First-principles data

When an O vacancy paired with a Ga-for-Zr substitution (V<sub>O</sub>–Ga<sub>Zr</sub>) in monoclinic ZrO<sub>2</sub> [#14] (charge 0, spin 1/2, on the O site with 3 Zr at a mean 2.09 Å, about C1 symmetry, nucleus: Zr with 7 O at 2.06 to 2.29 Å, 3.4 Å from the atom with the most spin) is calculated with r2SCAN on HSE06 geometries (remark: not checked against measurements; this charge is never the stable one), the quadrupole coupling eQVzz/h of ⁹¹Zr is -27.6 MHz.